Within r2SCAN meta-GGA, the (1 0 0) face of NiFe (#12) (16.5 Å film) is found to have a magnetic moment per atom of 1.8 μB/atom.
Within DFT (PBE), the (11-20) face of RhCo (#187) (5.3 Å film) is found to have a magnetic moment per atom of 1.5 μB/atom.
Within DFT (PBEsol), the (11-20) surface of CrCdSTe (P3m1) (5.7 Å film) is found to have a magnetic moment per atom of 0.7 μB/atom.
Within DFT (PBE), the (111) surface of L12 Pt3Ni (Pm-3m) (4.5 Å film) (remark: not the ground state) is found to have a magnetic moment per atom of 0.4 μB/atom.
BaCr2As2 (I4/mmm) was studied in DFT (PBEsol) (remark: not the ground state), where its magnetic moment per atom equals 0.8 μB/atom.
Heusler MnCo2Sb was studied in DFT-LDA, where its magnetic moment per atom equals 1.5 μB/atom.
Within DFT (PBE), the (0 0 1) face of lacunar spinel Mo4GaS8 (#216) (14.7 Å film) is found to have a magnetic moment per atom of 0.1 μB/atom.
The (1 1 0) face of Nb2CrFe (#123) (8.6 Å film) was studied in DFT (PBE), where its magnetic moment per atom equals 0.3 μB/atom.
Within DFT-LDA, the (1 0 0) face of La2Co2O3Se2 (#139) (6.0 Å film) (remark: not the ground state) is found to have a magnetic moment per atom of 0.3 μB/atom.
Within r2SCAN meta-GGA, a (11-20) slab of Ce2NAs (about 8 Å thick (on the ordered crystal's own axes), with Y for the outermost Ce) is found to have a magnetic moment per atom of 0.2 μB/atom.
Within r2SCAN meta-GGA, CaRuO3 (I4/mcm) is found to have a magnetic moment per atom of 0.4 μB/atom.
Pr2O3 (#164) was studied in DFT (PBEsol), where its magnetic moment per atom equals 0.8 μB/atom.